First-principles data

crystal; space group; case; theory; remark; result
HfTa4VC4; No. 10; N-on-C substitution (next to 2 Hf, 3 Ta and 1 V), 1 in every 16 substituted; DFT-HSE06; -; density of states within about 0.4 eV of the Fermi energy 0.268 states/eV per atom
Sr3Mg2Au4Ga2; P-3m1; neutral Sr vacancy (next to 6 Au, 3 Ga and 3 Mg), 44-atom cell; DFT-r2SCAN; -; "mean outward relaxation of the nearest neighbours around the defect -0.510 angstrom; maximum displacement of a host atom from its unrelaxed position 1.721 angstrom"
Zr2NiSi2; C2/m; -; DFT-HSE06; -; density of states within about 0.2 eV of the Fermi energy 0.437 states/eV per atom
TaW2SnS8; No. 8; -; optB86b-vdW; doubtful: it includes the strain energy of another functional's geometry; formation energy per atom -0.79 eV atom⁻¹